Calculated properties

When the gas-phase reaction In(NCO)3 → In(NCO)2 + NCO is calculated with CCSD(T)//PBE0-D3(BJ) (remark: not checked against measurements), the DH_298 (bond dissociation enthalpy) is 345.2 kJ/mol.
We ran DFT (PBEsol) on cubic Al [#225] (fully relaxed (111)[11-2] shear deformation) (remark: past the first instability in r2SCAN) and found that its true shear stress τ at γ = 17.5% is 3.29 GPa, its true shear stress τ at γ = 19.5% is 3.36 GPa, its true shear stress τ at γ = 21% is 3.31 GPa, its true shear stress τ at γ = 22.8% is 3.20 GPa and its true shear stress τ at γ = 24.5% is 3.00 GPa.